Computed values

HSE06 hybrid DFT predicts that Bi16SnO19(SO3)7 (P1) has a calculated electronic band gap of 3.7 eV.
HSE06 hybrid DFT predicts that GaAl31N32 (P-43m) has a calculated electronic band gap of 4.5 eV.